Computed values

At the r2SCAN meta-GGA level, rhombohedral Sr2Rh3Ir in R-3m shows an electronic density of states N(EF) with SO coupling of 0.86 per eV per atom.
At the r2SCAN meta-GGA level, orthorhombic Ba3Ag in Immm shows a magnetization of 0.032 T and a spin polarisation P(EF) of 40 %.
At the r2SCAN meta-GGA level, orthorhombic Mg6GaSn2 in Immm shows a mean atoms-in-molecules (AIM) basin volume for Mg of 8.3 Å³, a mean atoms-in-molecules (AIM) basin volume for Ga of 53.8 Å³ and a mean atoms-in-molecules (AIM) basin volume for Sn of 59.0 Å³.
At the r2SCAN meta-GGA level, La2AgAu in Pm shows a bandgap calculated with spin–orbit coupling (SOC) of 0.00 eV.
According to r2SCAN meta-GGA, orthorhombic Np2PuO6 in Immm has a volume per atom of 13.3 Å^3/atom.
At the r2SCAN+rVV10 level, monoclinic C8H6CrO3 in P21/c shows a ΔE(VB1–VB2) of 0.00 eV.
At the r2SCAN meta-GGA level, tetragonal LaAlSi in I41md shows a mean atoms-in-molecules (AIM) basin volume for La of 23.5 Å³, a mean atoms-in-molecules (AIM) basin volume for Al of 13.8 Å³ and a mean atoms-in-molecules (AIM) basin volume for Si of 31.7 Å³.
At the r2SCAN meta-GGA level, monoclinic Dy3Co2Ge4 in C2/m shows a volume per atom of 18.6 Å^3/atom.
At the r2SCAN shifted to the HSE06 gap level, orthorhombic Li2ReCl6 in Pnnm shows a zero-frequency electronic refractive index of 1.91, an ion-clamped dielectric constant of 3.64, an optical constant n at 589 nm of 1.97, an optical birefringence (λ → ∞) of 0.031, a birefringence (λ = 589 nm) of 0.033 and an Abbe number (νd) of 18.
According to r2SCAN shifted to the HSE06 gap, tetragonal ScOF in P41212 has an index of refraction at 589 nm for light polarized perpendicular to the c-axis of 1.78 and an index of refraction for c-polarized light (589 nm) of 1.83.
At the r2SCAN meta-GGA level, HfPd8Al2 in Immm shows a ⟨q_Bader⟩(Hf) of 1.84 e, a ⟨q_Bader⟩(Pd) of -0.70 e and a ⟨q_Bader⟩(Al) of 1.87 e.
At the r2SCAN meta-GGA level, tetragonal Sr2Ir3CuGa4 in P-4m2 shows a width of the hyperbolic frequency range of 0.00 eV and a mean ε2 over 800–2500 nm (interband only, no Drude term) of 41.
At the r2SCAN+U level, monoclinic RaCeBr4 in C2/c shows an absolute local spin moment on Ce including SOC of 1.32 Bohr magnetons.
According to r2SCAN meta-GGA, cubic ScPdAuGa in F-43m has a 3d orbital population per Sc atom (occupied states) of 1.8, a mean energy of the filled scandium 3d states measured from the Fermi level of -2.82 eV, a 4d orbital population per Pd atom (occupied states) of 9.3, a mean energy of the filled palladium 4d states measured from the Fermi level of -3.29 eV, a 5d orbital population per Au atom (occupied states) of 9.5 and a mean energy of the filled gold 5d states measured from the Fermi level of -5.46 eV.
According to r2SCAN meta-GGA, rhombohedral YMg2Au4Zn in R-3m has an interband contribution to ε2 at 0.5 eV of 79, an interband contribution to ε2 at 0.75 eV of 44, an interband contribution to ε2 at 1 eV of 36, an interband contribution to ε2 at 1.25 eV of 36, an interband contribution to ε2 at 1.5 eV of 28 and an interband contribution to ε2 at 2 eV of 16.
At the r2SCAN meta-GGA level, orthorhombic ScCdSn in Cmmm shows a worst-axis ρ0λ of 21.8 ×10⁻¹⁶ Ω m².
According to r2SCAN meta-GGA, hexagonal Ti4GaC2Sb in P-6m2 has an electric field gradient Vzz at Sb of -26.7 ×10²¹ V/m², an EFG asymmetry (Sb) of 0.00, an absolute value of eQV_zz/h at the antimony nucleus of 350 MHz and a maximum antimony nuclear quadrupole resonance (NQR) frequency of 105 MHz.
At the r2SCAN meta-GGA level, hexagonal Zr6PdSn2 in P-62m (remark: metallic, and in good metals electrons carry most of the heat) shows a B/G ratio of 2.14, a compressional wave velocity of 5.05 km/s, a S-wave velocity VS of 2.71 km/s, an average sound velocity of 3.03 km/s, a Debye temperature θD of 321 K and a minimum lattice thermal conductivity of 0.74 W/(m·K).
At the r2SCAN meta-GGA level, Ag4ZnGa2 in Immm shows an interband contribution to ε2 at 3 eV of 9.3 and an interband contribution to ε2 at 5 eV of 3.5.
At the r2SCAN+rVV10 shifted to the HSE06 gap level, monoclinic CaCeAc2P4 in P2/m shows a refractive index nb at 589 nm of 2.87, a refractive index n along [100] at λ = 589 nm of 2.97 and a refractive index along c* at a wavelength of 589 nm of 3.17.
According to r2SCAN meta-GGA, cubic CrGe in P213 has a net magnetic moment μ of 0.00 μB per atom.
According to r2SCAN meta-GGA, tetragonal TaFe4Al3 in P4/mmm has a volume per atom of 12.9 Å^3/atom.
At the r2SCAN meta-GGA level, monoclinic MgPd5 in C2/m shows a CIE 1976 lightness of 83, a CIELAB a* of 1, a color parameter b* of 4 and a C* of 4.
According to r2SCAN meta-GGA, orthorhombic CaY2S4 in Pnma has a conduction-band density-of-states effective mass of 0.61 m_0, an effective density of states for electrons at T = 300 K of 1.2e+19 cm⁻³, an energy separation between the two lowest conduction bands of 0.17 eV, a hole effective mass of 0.84 m_0, a hole density-of-states effective mass of 1.4 m_0 and an effective valence band density of states (300 K) of 4e+19 cm⁻³.
According to r2SCAN meta-GGA, SrPd2Ge2 in I4/mmm has a Sr 4d contribution to N(EF) in states per eV per Sr atom of 0.50, a Pd 4d contribution to N(EF) in states per eV per Pd atom of 0.38, a Ge 4s contribution to N(EF) in states per eV per Ge atom of 0.052 and a Ge 4p contribution to N(EF) in states per eV per Ge atom of 0.56.
At the r2SCAN meta-GGA level, Y6ZnIn in I4/mmm shows a ΔHf of -0.23 eV atom⁻¹.
According to r2SCAN+rVV10, C24H14F12N4O8Rh2 in P-1 has a 2p orbital population per N atom (occupied states) of 3.4, a N 2p-band center vs. VBM (occupied states) of -4.23 eV, a 1s orbital population per H atom (occupied states) of 0.7, a H 1s-band center vs. VBM (occupied states) of -5.25 eV, a 2p orbital population per F atom (occupied states) of 5.2 and a F 2p-band center vs. VBM (occupied states) of -6.78 eV.
According to r2SCAN meta-GGA, tetragonal TaNi4P2 in P42/mnm has a ⟨q_Bader⟩(Ta) of 1.54 e, a ⟨q_Bader⟩(Ni) of -0.02 e and a ⟨q_Bader⟩(P) of -0.74 e.
At the r2SCAN+U level, triclinic Fe3VSb2(PO4)6 in P1 shows a V atomic magnetic moment μ(V) of -1.54 Bohr magnetons.
At the r2SCAN meta-GGA level, orthorhombic ZrCo5Zn7 in Imm2 shows a mean atoms-in-molecules (AIM) basin volume for Zr of 14.7 Å³, a mean atoms-in-molecules (AIM) basin volume for Co of 12.7 Å³ and a mean atoms-in-molecules (AIM) basin volume for Zn of 13.6 Å³.
According to r2SCAN meta-GGA, tetragonal Ca2TiPt4Ga3 in P-4m2 has a Ca 3d contribution to N(EF) in states per eV per Ca atom of 0.30, a Ti 3d contribution to N(EF) in states per eV per Ti atom of 1.34, a Pt 5d contribution to N(EF) in states per eV per Pt atom of 0.19, a Ga 4s contribution to N(EF) in states per eV per Ga atom of 0.052 and a Ga 4p contribution to N(EF) in states per eV per Ga atom of 0.41.
According to r2SCAN meta-GGA, tetragonal Li4AuTl3 in P4/mmm has a 5d orbital population per Au atom (occupied states) of 9.8, a mean energy of the filled gold 5d states measured from the Fermi level of -4.38 eV, a 6s orbital population per Tl atom (occupied states) of 1.5, a mean energy of the filled thallium 6s states measured from the Fermi level of -6.48 eV, a 6p orbital population per Tl atom (occupied states) of 2.3 and a mean energy of the filled thallium 6p states measured from the Fermi level of -2.35 eV.